{"compound": "In3Sb2As", "space_group": "I4/mmm", "system": "[110] axis strained uniaxially by -0.8%", "method": "MS-PBEl", "mean density of states in a window of roughly ±0.2 eV centred on EF [states/eV per atom]": 0.553}